r²SCANh predicts that BaPb2TeO6 [Cm] has a calculated band-gap energy of 3.26 eV. HSE06 hybrid DFT gives CsPb2LaF8 [P-3m1] a calculated band-gap energy of 5.98 eV.